Computed values

We ran HSE06 on r2SCAN geometries on a Ga atom (bonded to 5 O; 3.38 Å from the defect) at an O vacancy holding one H (charge -1; as H on metal; the missing O was bonded to 1 In and 2 Ga; nearest metals Ga at 1.4 Å, Ga at 1.6 Å, In at 2.4 Å, Ga at 2.8 Å and Ga at 3.4 Å) in amorphous InGaO_x (In/Ga = 1/5) (remark: such values missed their lab check; a learned potential made the glass; metals trap two of the electrons, and in HSE06 such forms are almost never as stable as charge +1) and found that its C_Q(⁷¹Ga) is -17.0 MHz.
When a Ga atom (bonded to 4 O and 1 H; to 5 O without the defect; 1.98 Å from the defect) at an O vacancy with one H 2.4 Å away (charge -1; as H on metal; the missing O was bonded to 3 Ga; the metals nearest to the vacant site are Ga at 1.4 Å, Zn at 2.0 Å, Ga at 2.3 Å, Zn at 3.0 Å and Ga at 3.2 Å) in a-InGaZnO (In:Ga:Zn = 1:2:1) is calculated with DFT-r2SCAN (remark: such values missed their lab check; a learned potential made the glass; metals trap two of the electrons, and in HSE06 such forms are almost never as stable as charge +1), the C_Q(⁷¹Ga) is -20.4 MHz and the η (EFG) is 0.76.
We ran HSE06 on r2SCAN geometries on a Ga atom (bonded to 4 O at 1.80 to 1.90 Å) in amorphous Ga-Zn oxide (Ga:Zn = 2:1) (defect-free, quenched sample 3) (remark: such values missed their lab check; a learned potential made the glass) and found that its C_Q(⁷¹Ga) is 16.5 MHz.
We ran DFT-r2SCAN on a Ga atom (bonded to 4 O; 3.46 Å from the defect) at an O vacancy holding one H (charge -1; as H on metal; the missing O was bonded to 2 In and 2 Ga; nearest metals Ga at 1.8 Å, In at 2.3 Å, In at 2.6 Å, Ga at 3.4 Å and Ga at 3.5 Å) in amorphous InGaO_x (In/Ga = 3/1) (remark: such values missed their lab check; a learned potential made the glass; the structure isn't a minimum in HSE06; it may ionize in a larger cell; metals trap two of the electrons, and in HSE06 such forms are almost never as stable as charge +1; includes a lasting rearrangement of the glass) and found that its C_Q(⁷¹Ga) is -12.3 MHz and its η (EFG) is 0.54.
We ran DFT-r2SCAN on a Ga atom (with a share of the trapped electrons; neighbours O at 1.80, 1.83, 1.85 and 1.88 Å; nearest metal Ga at 2.90 Å; 2.29 Å from the defect) at an O vacancy (charge 0; the missing O was bonded to 4 Ga; nearest metals Ga at 2.0 Å, Ga at 2.1 Å, Ga at 2.3 Å, Ga at 2.3 Å and Ga at 3.1 Å) in glassy Ga2O3 (remark: such values missed their lab check; a learned potential made the glass) and found that its C_Q(⁷¹Ga) is 14.4 MHz and its η (EFG) is 0.76.
When a Ga atom (bonded to 4 O at 1.82 to 1.84 Å) in amorphous GaZnO_x (Ga/Zn = 5/1) (quenched, defect-free, sample ID 5) is calculated with DFT-r2SCAN (remark: such values missed their lab check; a learned potential made the glass; the sign means little, as η is near 1), the C_Q(⁷¹Ga) is -7.8 MHz and the η (EFG) is 0.98.
We ran DFT-r2SCAN on a Ga atom (neighbours O at 1.83, 1.85 and 1.88 Å; H at 1.63 Å; nearest metal Zn at 2.96 Å; 1.63 Å from the defect) at an O vacancy holding two H (charge +2; as one H on metal and a hydroxyl; the missing O was bonded to 1 In, 1 Ga and 2 Zn; nearest metals Ga at 1.9 Å, Zn at 2.0 Å, In at 2.6 Å, Ga at 3.3 Å and Zn at 3.5 Å) in a-InGaZnO (In:Ga:Zn = 1:1:4) (remark: such values missed their lab check; a learned potential made the glass; the structure isn't a minimum in HSE06; the sign means little, as η is near 1) and found that its C_Q(⁷¹Ga) is 7.7 MHz and its η (EFG) is 0.90.
We ran DFT-r2SCAN on a Ga atom (bonded to 5 O; 2.45 Å from the defect) at interstitial H (charge +1; as a hydroxyl; nearest metals In at 2.3 Å, Ga at 2.4 Å, Ga at 2.7 Å, In at 3.0 Å and In at 3.2 Å) in amorphous In-Ga oxide (In:Ga = 2:1) (remark: such values missed their lab check; a learned potential made the glass) and found that its C_Q(⁷¹Ga) is -17.4 MHz and its η (EFG) is 0.85.
When a Ga atom (bonded to 5 O; 2.99 Å from the defect) at interstitial H (charge -1; as a hydroxyl; nearest metals Ga at 2.4 Å, Zn at 2.6 Å, In at 2.8 Å, Ga at 3.0 Å and Ga at 3.1 Å) in amorphous In-Ga-Zn oxide (In:Ga:Zn = 2:3:1) is calculated with HSE06 on r2SCAN geometries (remark: such values missed their lab check; a learned potential made the glass; metals trap two of the electrons, and in HSE06 such forms are almost never as stable as charge +1; includes a lasting rearrangement of the glass), the C_Q(⁷¹Ga) is 14.4 MHz.
When a Ga atom (bonded to 4 O; 3.70 Å from the defect) at an O vacancy holding one H (charge +1; as H on metal; the missing O was bonded to 3 Ga; nearest metals Ga at 1.7 Å, Ga at 2.0 Å, Ga at 2.3 Å, Ga at 3.3 Å and In at 3.5 Å) in amorphous In-Ga oxide (In:Ga = 1:1) is calculated with DFT-r2SCAN (remark: such values missed their lab check; a learned potential made the glass), the C_Q(⁷¹Ga) is 16.3 MHz and the η (EFG) is 0.32.
When a Ga atom (bonded to 4 O; 3.40 Å from the defect) at interstitial H (charge -1; as a hydroxyl; nearest metals Zn at 2.4 Å, Zn at 2.4 Å, Zn at 2.7 Å, Zn at 2.9 Å and Ga at 3.3 Å) in amorphous GaZnO_x (Ga/Zn = 1/2) is calculated with HSE06 on r2SCAN geometries (remark: such values missed their lab check; a learned potential made the glass; metals trap two of the electrons, and in HSE06 such forms are almost never as stable as charge +1; includes a lasting rearrangement of the glass), the C_Q(⁷¹Ga) is -9.2 MHz.
We ran HSE06 on r2SCAN geometries on a Ga atom (bonded to 5 O; 3.42 Å from the defect) at interstitial H (charge -1; as H on metal; nearest metals In at 1.8 Å, In at 3.0 Å, Ga at 3.1 Å, Ga at 3.2 Å and Ga at 3.2 Å) in a-InGaZnO (In:Ga:Zn = 1:4:1) (remark: such values missed their lab check; a learned potential made the glass; usually not the lowest form at this charge; includes a lasting rearrangement of the glass) and found that its C_Q(⁷¹Ga) is 11.1 MHz.
When a Ga atom (bonded to 4 O; 3.77 Å from the defect) at an O vacancy (charge +2; the missing O was bonded to 2 Ga and 1 Zn; nearest metals Ga at 2.0 Å, Zn at 2.2 Å, Ga at 2.2 Å, Ga at 2.9 Å and Ga at 2.9 Å) in a-InGaZnO (In:Ga:Zn = 1:3:2) is calculated with HSE06 on r2SCAN geometries (remark: such values missed their lab check; a learned potential made the glass), the C_Q(⁷¹Ga) is 22.6 MHz.
We ran HSE06 on r2SCAN geometries on a Ga atom (bonded to 4 O; 3.67 Å from the defect) at an O vacancy with one H 2.9 Å away (charge -1; as H on metal; the missing O was bonded to 1 Ga and 3 Zn; the metals nearest to the vacant site are Zn at 1.7 Å, Ga at 1.7 Å, Zn at 1.7 Å, Zn at 2.6 Å and Zn at 2.9 Å) in a-InGaZnO (In:Ga:Zn = 1:3:6) (remark: such values missed their lab check; a learned potential made the glass; metals trap two of the electrons, and in HSE06 such forms are almost never as stable as charge +1) and found that its C_Q(⁷¹Ga) is 24.3 MHz.
When a Ga atom (bonded to 4 O; 3.88 Å from the defect) at an O vacancy (charge +2; the missing O was bonded to 1 In, 1 Ga and 1 Zn; nearest metals In at 2.2 Å, Ga at 2.5 Å, Zn at 2.7 Å, Zn at 2.7 Å and In at 3.5 Å) in a-InGaZnO (In:Ga:Zn = 3:2:1) is calculated with HSE06 on r2SCAN geometries (remark: such values missed their lab check; a learned potential made the glass), the C_Q(⁷¹Ga) is -11.6 MHz.
We ran LAK on r2SCAN geometries on a Ga atom (bonded to 5 O; 3.66 Å from the defect) at an O vacancy holding one H (charge -1; as H on metal; the missing O was bonded to 2 In and 1 Zn; nearest metals In at 1.5 Å, In at 1.8 Å, Zn at 2.1 Å, Ga at 3.3 Å and Zn at 3.5 Å) in low-density amorphous InGaZnO4 (5.24 g/cm³) (remark: such values missed their lab check; a learned potential made the glass; it may ionize in a larger cell; metals trap two of the electrons, and in HSE06 such forms are almost never as stable as charge +1) and found that its C_Q(⁷¹Ga) is 14.0 MHz.
When a Ga atom (bonded to 4 O at 1.83 to 1.88 Å) (the lower in coupling of 2 such) in amorphous InGaO_x (In/Ga = 1/2) (quenched, defect-free, sample ID 3) is calculated with DFT-r2SCAN (remark: such values missed their lab check; a learned potential made the glass), the C_Q(⁷¹Ga) is -10.9 MHz and the η (EFG) is 0.57.
When a Ga atom (with a share of the trapped electrons; neighbours O at 1.89, 1.91 and 1.95 Å; nearest metal In at 2.66 Å; 1.62 Å from the defect) at an O vacancy holding one H (charge -1; as H on metal; the missing O was bonded to 3 In and 1 Ga; nearest metals Ga at 1.6 Å, In at 1.8 Å, In at 2.3 Å, In at 2.7 Å and In at 3.4 Å) in a-InGaZnO (In:Ga:Zn = 3:1:1) is calculated with DFT-r2SCAN (remark: such values missed their lab check; a learned potential made the glass; metals trap two of the electrons, and in HSE06 such forms are almost never as stable as charge +1), the C_Q(⁷¹Ga) is -19.8 MHz and the η (EFG) is 0.87.
When a Ga atom (bonded to 4 O; to 5 O without the defect; 3.07 Å from the defect) at an O vacancy holding two H (charge 0; as two H on metals; the missing O was bonded to 1 In, 2 Ga and 1 Zn; nearest metals Ga at 1.7 Å, Zn at 1.8 Å, In at 2.2 Å, Ga at 3.1 Å and In at 3.7 Å) in a-InGaZnO (In:Ga:Zn = 2:1:1) is calculated with LAK on r2SCAN geometries (remark: such values missed their lab check; a learned potential made the glass), the C_Q(⁷¹Ga) is 20.6 MHz.
When a Ga atom (bonded to 4 O; 3.20 Å from the defect) at interstitial H (charge -1; as H on metal; nearest metals Zn at 1.7 Å, Zn at 1.7 Å, Ga at 3.1 Å, Ga at 3.2 Å and Ga at 3.4 Å) in amorphous GaZnO_x (Ga/Zn = 1/1) is calculated with LAK on r2SCAN geometries (remark: such values missed their lab check; a learned potential made the glass; usually not the lowest form at this charge), the C_Q(⁷¹Ga) is 33.5 MHz.
When a Ga atom (with a share of the trapped electrons; neighbours O at 1.88, 1.88, 2.08 and 2.14 Å; nearest metal In at 2.71 Å; 1.79 Å from the defect) at an O vacancy with one H 2.3 Å away (charge -1; as H on metal; the missing O was bonded to 3 In and 1 Ga; the metals nearest to the vacant site are Ga at 1.8 Å, In at 2.1 Å, In at 2.3 Å, In at 2.7 Å and Zn at 3.0 Å) in a-InGaZnO (In:Ga:Zn = 3:1:2) is calculated with DFT-r2SCAN (remark: such values missed their lab check; a learned potential made the glass; the structure isn't a minimum in HSE06; it may ionize in a larger cell; metals trap two of the electrons, and in HSE06 such forms are almost never as stable as charge +1; the sign means little, as η is near 1), the C_Q(⁷¹Ga) is -18.4 MHz and the η (EFG) is 0.97.